Simulation summary

Q: What does r2SCAN + spin-orbit coupling give for RbNa3(NO3)4 (R32)?
A: The r²SCAN bandgap including SOC is 3.45 eV.

Task: estimate the r²SCAN result for orthorhombic In1 K2 Na3 O4 (Pnnm, orthorhombic).
Answer: average electron effective mass 0.40 m₀

Q: What does r²SCAN give for orthorhombic In3 La2 Zn5 (Ibam, orthorhombic)?
A: The width of the hyperbolic frequency range is 0.00 eV and the absorptive part ε2 of the interband dielectric function averaged from 800 to 2500 nm is 27.

Q: What does r2SCAN shifted to the HSE06 gap give for FrTlF2 (C2/m)?
A: The principal refractive index at 589 nm (axis inclined 41° to c) is 1.79, the refractive index n along [010] at λ = 589 nm is 1.80 and the refractive index at 589 nm in a direction 14° from the a axis is 1.81.

Q: What does r2SCAN + spin-orbit coupling give for NaAlAsH (P63mc)?
A: The VB spin splitting is 0.00 meV, the conduction-band spin splitting is 0.00 meV and the conduction-band spin-splitting constant α is 0.08 eV Å.

Task: estimate the r2SCAN+rVV10 result for monoclinic Ba2 Se4 Zr1 (P2_1/m, monoclinic).
Answer: mean Bader basin volume V_Bader of Ba 28.4 Å^3, mean Bader basin volume V_Bader of Zr 15.5 Å^3 and mean Bader basin volume V_Bader of Se 40.0 Å^3

Q: What does r²SCAN give for cubic Ba2 Ca1 Ir1 O6 (Fm-3m, cubic)?
A: The calculated VBM–CBM gap is 0.53 eV.

Task: estimate the r2SCAN+rVV10 result for rhombohedral Bi6 Se10 Sn1 (R-3m, rhombohedral).
Answer: shear modulus 21.4 GPa, E 53.3 GPa, Poisson ratio 0.25, crystallographic density Dx 7.34 g cm⁻³, bulk modulus −V(∂P/∂V) 32.5 GPa and universal elastic anisotropy index 1.5

Task: estimate the r²SCAN result for tetragonal Ga4 Ir3 Pd1 Sr2 (P-4m2, tetragonal).
Answer: Sr-site Vzz -1.59 ×10²¹ V/m², electric field gradient asymmetry η at the strontium nucleus 0.48, magnitude of CQ(Sr) 11.7 MHz, highest-frequency Sr NQR line 1.91 MHz, Pd-site Vzz 10.7 ×10²¹ V/m² and electric field gradient asymmetry η at the palladium nucleus 0.00

Task: estimate the r²SCAN result for orthorhombic Al1 Pd1 Tm1 (Pnma, orthorhombic).
Answer: stiffness matrix element C11 151 GPa, stiffness matrix element C12 77.1 GPa, stiffness matrix element C13 86.7 GPa, stiffness matrix element C22 174 GPa, stiffness matrix element C23 91.8 GPa and stiffness matrix element C33 156 GPa

Task: estimate the r²SCAN result for hexagonal Fe1 Ga3 Nb2 (P6_3/mmc, hexagonal).
Answer: shear modulus 98.2 GPa, E 246 GPa, Poisson ratio 0.25, crystallographic density Dx 8.43 g cm⁻³, bulk modulus −V(∂P/∂V) 167 GPa and universal elastic anisotropy index 0.02

Q: What does r²SCAN give for rhombohedral Ag1 La3 Pd8 (R3m, rhombohedral)?
A: The ε2^inter(3 eV) is 15 and the ε2^inter(5 eV) is 8.6.